PbHgTe2 (C2/m), -0.8% biaxial strain in the (010) plane
functional: r²SCAN
maximum first-shell Te–neighbour separation r_max: 3.312 Å
εzz (z normal to the (010) plane): 1.175 %

ordered MoTe1.75Se0.25 (Cm, no. 8), -1.2% biaxial strain parallel to (100)
functional: r2SCAN+rVV10
maximum first-shell Te–neighbour separation r_max: 2.725 Å
εzz (z normal to the (100) plane): 0.651 %

C2N2Te (Cmce), at 1.5 GPa
functional: HSE06+D3
maximum first-shell Te–neighbour separation r_max: 2.080 Å
volume strain εV: -11.52 %

Mg3YTe4 (Cmmm, no. 65), +3% biaxial strain parallel to (001)
functional: r²SCAN
maximum first-shell Te–neighbour separation r_max: 3.152 Å
εzz (z normal to the (001) plane): -1.809 %